H/Si0.5Ge0.5(100)-(2×1) with two H per dimer, one on each atom, O atom (in CO; bonded to C) of reacted CO (inserted into a surface Ge-Si bond), adsorbed at an areal density of 0.82/nm²
functional: HSE06 ΔSCF on r2SCAN+rVV10 geometries
remark: not checked against measurements; one random arrangement of the alloy; other products may be lower; less sure, as electrons probably drifted into a level that the hole pulls down
core-level O 1s binding-energy shift (relative to O bonded to C in gaseous CO): -6.99 eV

amorphous Al2O3 surface with an OH density of 7.2 nm⁻², reaction O-H* + AlMe3 → O-AlMe2* + CH4 (AlMe3 = trimethylaluminium), at a gas pressure of 10 Pa, in a 1.11 nm² simulation cell
functional: transition-state theory on r2SCAN+rVV10
remark: this method missed its lab check on sticking probabilities; a lower path may exist; includes a surface proton's move; one patch of a glass that a learned potential made; the slab has a lower form
log10 of the net rate per site in s⁻¹, ignoring competing reactions (150 °C): 4.5
log10 of the net rate per site in s⁻¹, ignoring competing reactions (250 °C): 4.4
log10 of the net rate per site in s⁻¹, ignoring competing reactions (350 °C): 4.4
log10 of the net rate per site in s⁻¹, ignoring competing reactions (450 °C): 4.4

α-cristobalite SiO2(101) with 4.9 Q³ silanols/nm², Si atom (in C4H12N2Si; bonded to H and 2 N, and to O of the surface) of the adsorbed product of the step O-SiH(NMe2)2* + H → O-SiH(NMe2)(NMeCH2)* + H2 (earlier: SiH(NMe2)3 binds at O-H and loses NMe2 as HNMe2), adsorbed at an areal density of 0.61/nm²
functional: r2SCAN+rVV10
remark: the product may have lower forms
bond length Si-H: 1.48 Å
shortest bond length Si-N: 1.69 Å
longest bond length Si-N: 1.74 Å
bond length Si-O (to the surface): 1.64 Å
height above the adsorbate-free surface's top heavy atom: 1.6 Å

gas-phase dissociative electron attachment e⁻ + Zn(Me-amd) → Zn + Me-amd⁻, Me-amd: N,N'-dimethylacetamidinato
functional: PBE0-D3(BJ)//ωB97X-D3(BJ)
remark: not checked against measurements
thermochemical threshold energy at 0 K: -0.41 eV

a rearranged form of hydroxylated hexagonal La2O3(0001), with OH, after adsorbing 5.0 HF per nm², 1.20 nm² cell
functional: r2SCAN+rVV10
remark: a rebuilt layer, which a real surface needn't reach
mean Bader charge (added H bonded to 1 La and 1 O): 0.59 e
mean H-La bond length (added H bonded to 1 La and 1 O): 2.672 Å
mean H-O bond length (added H bonded to 1 La and 1 O): 0.992 Å

non-crystalline In–Ga–Zn oxide with [In]:[Ga]:[Zn] = 3:1:1, In atom (bonded to 6 O; 3.39 Å from the defect) at an O vacancy (charge 0; the missing O was bonded to 1 In and 2 Ga; nearest metals Ga at 1.6 Å, In at 1.7 Å, Ga at 2.4 Å, Zn at 2.6 Å and In at 3.4 Å)
functional: DFT-r2SCAN
remark: such values missed their lab check, which had only other elements; a learned potential made the glass
quadrupole coupling C_Q of ¹¹⁵In: 168 MHz
field-gradient asymmetry η: 0.48

Nb substituting for Mo in free-standing monolayer 2H-MoTe2
functional: DFT-HSE06
remark: such sites, shapes and spins missed their lab check
net spin moment (charge +1): 0.0 μB
distance from the Nb atom to its nearest neighbour, Te (charge +1): 2.72 Å
Bader charge of the Nb atom (charge +1): 1.19 e
net spin moment (charge 0): 1 μB
distance from the Nb atom to its nearest neighbour, Te (charge 0): 2.74 Å
Bader charge of the Nb atom (charge 0): 1.20 e

the gas-phase protolysis TiF4 + CH3OH → Ti(CH3O)F3 + HF
functional: transition-state theory with Eckart tunneling on ωB97M-V//ωB97X-D3(BJ)
remark: this method missed its lab check on rates
log10 of the reaction probability per collision (100 °C, high-pressure limit): -7.0
log10 of the reaction probability per collision (200 °C, high-pressure limit): -6.4
log10 of the reaction probability per collision (300 °C, high-pressure limit): -6.1
log10 of the reaction probability per collision (400 °C, high-pressure limit): -5.8

the fourth transition state in the aqueous cleavage of the Si-N bond of Si(NH2)2F-NHSiH3 (a cluster model of silicon nitride) by H2SO4, 3 further explicit waters, etchant at 1 mol/L, its parts already together, associative path; at this point: Si-O forms
functional: ωB97M-V/SMD//B3LYP-D4
Si-N Wiberg bond order (bond to the leaving group): 0.69
intrinsic atomic orbital charge on the central Si: 1.80 e
intrinsic atomic orbital charge on the leaving N: -1.18 e
Si-O Wiberg bond order (forming bond): 0.24

the gas-phase dissociative ionization e⁻ + InMe(OtBu) → InMe⁺ + OtBu + 2 e⁻
functional: ωB97M-V//ωB97X-D3(BJ)
remark: not checked against measurements
thermochemical threshold energy at 0 K: 9.33 eV

the gas-phase reaction Zr(iPr)(NMe2)3 → ZrH(NMe2)3 + propene
functional: ωB97M-V//PBE0-D3(BJ)
remark: not checked against measurements
reaction enthalpy at 298 K: 95.1 kJ/mol
Gibbs energy of reaction at 298 K and 1 bar: 46 kJ/mol
Gibbs energy of reaction at 500 K and 1 bar: 11 kJ/mol
Gibbs energy of reaction at 700 K and 1 bar: -24 kJ/mol

the aqueous cleavage of the Si-O bond of SiF3-OSi(NH2)3 (a cluster model of silicon oxynitride) by F⁻, 3 further explicit waters, etchant at 1 mol/L, associative path
functional: ωB97M-V/C-PCM//B3LYP-D4
remark: this method missed its lab check
Gibbs energy of the reactant complex relative to the separated reactants (25 °C): 39.8 kJ/mol
Gibbs energy of the first intermediate relative to the separated reactants (adduct, 25 °C): -21.4 kJ/mol
Gibbs energy of the second transition state relative to the separated reactants (Si-O forms, 25 °C): -1.1 kJ/mol
Gibbs energy of the second intermediate relative to the separated reactants (adduct, 25 °C): -17.8 kJ/mol
Gibbs energy of the third transition state relative to the separated reactants (H transfer, 25 °C): -11.9 kJ/mol
Gibbs energy of the third intermediate relative to the separated reactants (adduct, 25 °C): -31.8 kJ/mol

gaseous (CH2SiH2)3, name: 1,3,5-trisilacyclohexane
functional: ωB97M-V without VV10//ωB97X-D3(BJ)
dipole moment: 1.31 D
mean static electronic polarizability: 16.6 Å³

amorphous oxide of indium, gallium and zinc, metal atomic ratio 1:2:1
functional: DFT-r2SCAN
remark: a learned potential made the glass
share of linked metal-oxygen polyhedra that share a corner: 82 %
share of linked metal-oxygen polyhedra that share an edge: 18 %
share of linked metal-oxygen polyhedra that share a face: 0 %

gas-phase oxidative addition of SiH2Cl2 to RhCl(CO)2 to form Rh(SiH2Cl)Cl2(CO)2
functional: CCSD(T)//ωB97X-D3(BJ)
remark: the same calculation in ωB97M-V missed its lab check on activation energies; its basis overbinds saddles with such heavy atoms, so the barrier is probably too low
activation enthalpy at 298 K (from separated reactants, singlet path): -27.8 kJ/mol

Ru(0001), with a full layer of H in fcc hollows, reaction SiMe3(NMe2) → C5H14NSi* + H* (by C-H scission; SiMe3(NMe2) = (dimethylamino)trimethylsilane), 1.01 nm² cell, gas at 10 Pa
functional: transition-state theory on rev-vdW-DF2//r2SCAN+rVV10
remark: this method missed its lab check on sticking probabilities; a structure isn't fully relaxed; another reaction may be faster; the saddle may be that of another motion
Arrhenius activation energy of the reaction from the adsorbed state (250 °C): 1.24 eV
log10 of the rate constant of the reaction from the adsorbed state in s⁻¹ (250 °C): 0.1
log10 of the reverse rate constant in s⁻¹ (250 °C): 10.2
log10 of the reaction probability per collision (250 °C): -11.9